Simulation summary

We ran PBEsol on HSE06 geometries on a pair made of an interstitial H atom and a N monovacancy in h-boron nitride in P6₃/mmc (at the measured lattice, charge -1, spin 1/2, about Cs symmetry, nucleus: B with 3 N at 1.42 to 1.46 Å, 2.62 Å from the atom with the most spin, mean of 2 alike) and found that its isotropic hyperfine parameter a for ¹¹B is 1.30 MHz, its axial part b of the boron-11 hyperfine tensor (where A∥ = a + 2b) is 1.35 MHz, its ¹¹B quadrupolar coupling constant C_Q is 3.32 MHz and its ∫(ρ↑ − ρ↓) dV over the atom's Voronoi cell is 0.021 electrons.
We ran harmonic transition-state theory on optB88-vdW//rev-vdW-DF2 on the reaction Ru(PhEt)(chd)* → Ru(cyclo[CH2CHCHCHCHCH])(PhEt)* + H* on Ru(0001) precovered with 5.0 H per nm² (1.59 nm² cell, PhEt: ethylbenzene, chd: 1,3-cyclohexadiene) (remark: the same calculation in rev-vdW-DF2 missed its lab check on clean surfaces' barriers; the search may have missed a lower arrangement of the layer; any barrier to entering the layer is left out; may be too fast, as any rise to the separated fragments isn't counted) and found that its log10(s_r) at 300 °C, with s_r the reactive sticking coefficient without blocking by the layer is 0.0.
We ran ωB97M-V//ωB97X-D3(BJ) on gaseous Mo(CO)(PMe3)⁺ (cation of: carbonyl(trimethylphosphine)molybdenum) and found that its ground state multiplicity M is 6.
When a surface C atom (bonded to 3 H, and to C of the adsorbate; 1.8 Å below the adsorbate-free surface's top heavy atom) beside reacted benzaldehyde (turned into C8H9O (with CH3 from the slab, on Si)) on non-crystalline SiO₂ carrying 4.1 Si-CH₃ terminations per nm² of surface (adsorption density 0.69 nm⁻²) is calculated with PBEsol ΔSCF on r²SCAN+rVV10 geometries (remark: its lab check passed, but had no case like this; one small patch, and a learned potential made the glass; other products may be lower), the C 1s core-level binding energy (CLBE, from the surface's pre-adsorption vacuum level, aligned to one measured peak) is 289.10 eV.
When rutile-type TiO₂ with 2 Ga and 2 Sb substituted on the Ti sublattice per 8-formula-unit cell (lowest arrangement found, stress-free, space group Cmmm, the ideal rutile cell's axes a ≤ b, single domain at 0 K and fixed strain) is calculated with DFT-PBEsol (remark: the same calculation in r2SCAN+rVV10 missed its lab check; undoped rutile TiO2 comes out much too soft), the avg. static dielectric constant κ is 57.8, the ε_s along a is 27.4, the static dielectric constant along b is 27.4 and the ε_c(0) is 119.
When a pair made of an interstitial H atom and an interstitial Fe atom in elemental silicon-I (charge +2, Cs symmetry, local vibrational mode: the only one found about its light atoms, an asymmetric Si-H-Si stretch) is calculated with DFT (r2SCAN) (remark: further local modes may be missing), the fraction of the mode's kinetic energy localized on the defect's H atom is 0.99 and the displacement angle θ relative to ⟨111⟩ (defect H) is 0 °.
When h-BN-like Al₀.₆₇Sc₀.₃₃N with 16.7% B substitution on the cation sublattice, layers constrained to be planar (on a wurtzite-phase (0001) template at +3% epitaxial strain, single quasirandom Al₂₄Sc₁₆B₈N₄₈ supercell) is calculated with r²SCAN+rVV10, the CN_eff(N) is 2.7 and the average first-shell bond length of N is 1.759 Å.
We ran RPBE//rev-vdW-DF2 on the reaction SiH(CH3)2* → Si(CH3)2* + H* on Ni(111) (remark: not checked against measurements) and found that its energy change of the surface reaction, each species adsorbed on its own is -0.20 eV.
We ran hybrid DFT (HSE06) on a Rh-for-Ga substitution in zinc-blende gallium monoarsenide and found that its d_NN(Rh–As) at q = +1 is 2.39 Å, its off-centre displacement of the Rh atom at charge +1 is 0.01 Å, its d_NN(Rh–As) at q = 0 is 2.35 Å, its off-centre displacement of the Rh atom at charge 0 is 0.26 Å, its d_NN(Rh–As) at q = -1 is 2.37 Å and its off-centre displacement of the Rh atom at charge -1 is 0.16 Å.
When H scission step AlH₃(N(CH₃)₃)* → AlH₂(N(CH₃)₃)* + H* on the Al termination of Al₃Ti(110) is calculated with r²SCAN+rVV10//rev-vdW-DF2 (remark: the same calculation in rev-vdW-DF2 missed its lab check), the activation barrier relative to the adsorbed reactant is 0.06 eV and the transition-state energy relative to the gas-phase reactant is -1.62 eV.
When the reaction aniline → C6H6N* + H* (by C-H scission, on the surface's metal atoms) on bare tetragonal W2N(001), of the β-Mo2N type (1.46 nm² of surface per supercell) is calculated with r²SCAN+rVV10 (remark: not checked against measurements; the slab has a lower form), the ΔE_rxn (separated reactants → adsorbed products, surface annealed) is -3.86 eV.
We ran r²SCAN+rVV10 on the etch step (*N)3Si(NH2) + HF(g) → (*N)3SiF + NH3(g) (HF replacing NH2) on NH₂/NH-terminated β-Si₃N₄(10-10) (4.5 NH₂/nm², 4.5 NH/nm²) (simulation box with 1.32 nm² in-plane area) (remark: the saddle covers only a later part of the step) and found that its Δμ_z per cell (TS − initial surface, z pointing out of the surface) is 0.29 e Å.
When V_O in a-In-Ga-Zn-O (In:Ga:Zn = 2:1:3) (mean across samples, E_F at CBM, reservoir ½O₂) is calculated with HISS (remark: a learned potential made the glass; not checked against measurements), the combined formation (lowest) and long-range migration energy, E_f + E_b, in the +2 charge state is 4.00 eV.
When Al/Ir-terminated IrAl(110) with one Al atom 4.4 Å below the surface replaced by Zn is calculated with rev-vdW-DF2 (remark: this method missed its lab check on pure metals), the substitution energy of Zn for Al relative to bulk Zn and bulk Al is 1.35 eV.
When gaseous VCl3(NEt2) is calculated with PBE0-D3(BJ), the μ is 4.78 D, the HOMO level is -7.31 eV, the calculated E_gap (HOMO-LUMO) is 3.81 eV, the zero point energy is 376.9 kJ mol⁻¹, the absolute entropy at 298 K (standard state) is 492 J/(mol K) and the strongest IR band position (harmonic) is 475 cm^-1.
We ran DFT (r2SCAN) on Cl bound to the Ti vacancy in TiN (titanium(III) nitride) in Fm-3m (Cl with 6 N and 4 Ti neighbors) (remark: not checked against measurements; the small cell strains the interstitial, raising its energy) and found that its vacancy trapping energy of interstitial chlorine neglecting zero-point energy (positive when trapping is favorable) is 2.65 eV and its E_b of interstitial Cl to the vacancy (with ZPE, E_b > 0 for attraction) is 2.66 eV.
We ran PBE0-D3(BJ)/SMD//B3LYP-D4 on the aqueous reaction H2O2 + [Si(OH)3(OGa(OH)3)]⁻ → [Ga(OH)3(OOH)]⁻ + Si(OH)4 (undissociated solutes at 1 mol L⁻¹ in pure water, no explicit solvent molecules) (remark: checked against only a few measurements) and found that its reaction Gibbs energy Δ_rG at 25 °C is 24.1 kJ mol⁻¹.
We ran DFT (r2SCAN) on H_i in the interfacial region of SiO₂ on Si(110) (depth 2.2 Å in Si (interface 1), bonded to 2 Si in charge state +1 and to 1 Si in charge state -1) (remark: one site in one model; one charge is only metastable; the same calculation in HSE06 missed its lab check) and found that its Fermi energy relative to the Si VBM at which charge states +1 and 0 are equally stable is 0.94 eV.
When migration of the Si_Cu–V_Cu pair in Cu (copper) in Fm-3m (path: the lowest for long-range travel) is calculated with DFT-PBEsol (remark: a rival form or path lies close; this method missed its lab check), the energy barrier to migration with the cell volume changed hydrostatically by -1.5% is 0.749 eV, the energy barrier to migration with the cell volume changed hydrostatically by +1.5% is 0.694 eV, the migration energy at -2% biaxial strain in the (111) plane for the most favorable orientation is 0.739 eV, the migration energy at +2% biaxial strain in the (111) plane for the most favorable orientation is 0.664 eV, the E_m under [100] uniaxial stress at -1% strain (most favourable orientation) is 0.704 eV and the E_m under [100] uniaxial stress at +1% strain (most favourable orientation) is 0.670 eV.
We ran DFT (LDA) on a perovskite cell of 8 SrTiO₃ units with co-substitution of 1 Ti by Ta and 1 O by N (stress-free P1 cell, most stable ordering found, pseudocubic frame with a ≤ b ≤ c) (remark: not checked against measurements) and found that its a-axis lattice constant is 3.851 Å, its lattice constant b is 3.851 Å, its unit cell parameter c is 3.916 Å, its V_cell/Z is 58.07 Å³ and its average bond angle at anions shared by neighboring octahedra is 169.4 °.
We ran hybrid DFT (HSE06) on a C dangling bond (backed by three Si, a C adatom on the hollow site) near the interface of SiO2 on the polar faces of 4H-SiC (model 4) (0.5 Å into the amorphous SiO2 from interface 1, the Si face, (0001), of 4H-SiC against SiO2, total charge 0, reaction: C• + H2 → C-H + H) (remark: one path at one site in one model; the released atom ends up bonded, not free; this method missed its lab check) and found that its energy of the initial state with respect to the neutral dangling bond plus free H₂ is 0.11 eV, its energy at the top of the minimum-energy path relative to the unreacted neutral dangling bond and isolated H₂ is 0.52 eV, its FS energy referenced to the separated reactants, neutral dangling bond and gas-phase H₂ is -2.21 eV and its reaction energy at infinite separation of reactants and products is -0.12 eV.
We ran RPBE//rev-vdW-DF2 on the reaction MoCp(CO)2(NO)* → Mo(CO)2(NO)* + (Cp)* on Mo(110) precovered with 1.1 (Cp) per nm² (1.75 nm² cell) (remark: it may split as it lands; DFT didn't follow the whole path) and found that its activation barrier relative to the adsorbed reactant is 2.88 eV.
We ran ωB97M-V/SMD//B3LYP-D4 with no outer waters on aqueous [MoOF5]⁻ (octahedral, singlet) and found that its intrinsic atomic orbital partial charge on molybdenum is 2.18 e, its mean partial charge per fluorine ligand in the intrinsic atomic orbital basis is -0.54 e and its IAO charge on the oxo ligand is -0.47 e.
When the gas-phase dissociative ionization e⁻ + C5Me5 → C9H12 (SMILES CC1=C(C)C(C)=C(C)[C]1) + CH3⁺ + 2 e⁻ (parent molecule: pentamethylcyclopentadienyl radical) is calculated with B2GP-PLYP-D3(BJ)//ωB97X-D3(BJ) (remark: not checked against measurements), the thermochemical reaction threshold ΔE(0 K) is 14.22 eV.